r2SCAN ΔSCF on r2SCAN+rVV10 geometries run on HfO2(001) (monoclinic, fluorinated, bridging F: 7.6 nm⁻²), surface Hf atom (bonded to 4 O and 2 F, and to Cl of the adsorbate; 1.0 Å below the adsorbate-free surface's top heavy atom; Hf-O 2.02 to 2.24 Å, Hf-F 2.08 to 2.11 Å, Hf-adsorbate Cl 2.75 Å) beside intact adsorbed AlCl3, coverage 0.95 per nm² (remark: its lab check passed, but had no case like this; one of several forms of this termination; the surface is metastable, as it has a lower form; less sure for a transition metal in a compound) finished: core-level Hf 4f7/2 binding-energy shift (relative to the substrate's own line) = 0.64 eV, initial-state part of the Hf 4f7/2 shift (relative to the substrate's own line) = 0.45 eV, final-state (screening) part of the Hf 4f7/2 shift (relative to the substrate's own line) = 0.19 eV